DFT results

YAlO3 (R32) by r²SCAN => m_e* 0.55 m_0
PbAl2Si2O8 (P-3, #147) by r²SCAN => m_e* 0.64 m_0
NaZnP (P6_3/mmc, #194) by r²SCAN => m_e* 0.16 m_0
Cd3Zn4S7 (R3m) by HSE => m_e* 0.19 m_0
Ca2Hf3O8 (C2/m, #12) by GGA-PBEsol => m_e* 0.93 m_0
La2InFeO6 (R-3) by r2SCAN+rVV10 (remark: not the ground state; doubtful) => m_e* 4.32 m_0
Ba2CdO3 (C2/c, #15) by r2SCAN+D3(BJ) => m_e* 0.43 m_0
InGa3Al2P2As4 (P1) by DFT-LDA => m_e* 0.08 m_0
Na2SrAsF (P4/mmm, #123) by AK13 => m_e* 0.38 m_0
Ca6Si2O (Fm-3m) by vdW-DF-cx (remark: doubtful: the gap is so narrow that the bands may be inverted) => m_e* 0.08 m_0
BaSrBi2O2Se3 (Cm, #8) by GGA-PBEsol (remark: doubtful) => m_e* 0.32 m_0
ordered InP0.25As0.75 (I-42m, #121) by AK13 => m_e* 0.07 m_0
Ag3SO4F (P-43m, #215) by TM => m_e* 0.41 m_0
AuCuSb2Se4 (I-4, #82) by HSE => m_e* 0.60 m_0
ordered Ca2Mg0.5Zn0.5PAs (Cm, #8) by LDA+U => m_e* 0.33 m_0
Mg3Zn4Te7 (R3m, #160) by TASK => m_e* 0.19 m_0